Calculated properties

When Cu3Au4Ga2 (space group C2/m) is calculated with r2SCAN meta-GGA, the ⟨ε_2^inter⟩ (800–2500 nm) is 27.
We ran r2SCAN meta-GGA on Cu2Ga2LaSc2 (space group R-3m, rhombohedral) and found that its ⟨ε_2^inter⟩ (800–2500 nm) is 29.
When SrPd4Pt2 (space group I4/mmm) is calculated with r2SCAN meta-GGA, the ⟨ε_2^inter⟩ (800–2500 nm) is 33.
We ran r2SCAN meta-GGA on FePdAgAu (space group P4mm) and found that its ⟨ε_2^inter⟩ (800–2500 nm) is 37.
When GeLa2Se (space group P4/mmm, tetragonal) is calculated with r2SCAN+rVV10, the ⟨ε_2^inter⟩ (800–2500 nm) is 18.
When ordered MnGa0.5Al0.5 (space group P4/mmm, tetragonal) is calculated with r2SCAN meta-GGA, the ⟨ε_2^inter⟩ (800–2500 nm) is 36.
When SiTa4Zn (space group I422, tetragonal) is calculated with r2SCAN meta-GGA, the ⟨ε_2^inter⟩ (800–2500 nm) is 29.
We ran r2SCAN meta-GGA on ordered LaIn1.5Ga0.5 (space group Pmm2, orthorhombic) and found that its ⟨ε_2^inter⟩ (800–2500 nm) is 19.
We ran r2SCAN meta-GGA on HfRhSc (space group P4/nmm, tetragonal) and found that its ⟨ε_2^inter⟩ (800–2500 nm) is 33.
We ran r2SCAN meta-GGA on CaCo4Si6 (space group I-42m, tetragonal) and found that its ⟨ε_2^inter⟩ (800–2500 nm) is 11.
When Ge3La2MgRh4 (space group P-4m2, tetragonal) is calculated with r2SCAN meta-GGA, the ⟨ε_2^inter⟩ (800–2500 nm) is 32.
We ran r2SCAN meta-GGA on Ge3Ir4ScSr2 (space group P-4m2, tetragonal) and found that its ⟨ε_2^inter⟩ (800–2500 nm) is 25.
When AlGaGeMg (space group R3m, rhombohedral) is calculated with r2SCAN meta-GGA, the ⟨ε_2^inter⟩ (800–2500 nm) is 5.6.
We ran r2SCAN meta-GGA on AgNScZr2 (space group P4/mmm, tetragonal) and found that its ⟨ε_2^inter⟩ (800–2500 nm) is 19.
We ran r2SCAN meta-GGA on Ag2FePt5 (space group I4/mmm, tetragonal) and found that its ⟨ε_2^inter⟩ (800–2500 nm) is 63.
We ran r2SCAN meta-GGA on Ag12GaZn3 (space group P4/mmm, tetragonal) and found that its ⟨ε_2^inter⟩ (800–2500 nm) is 25.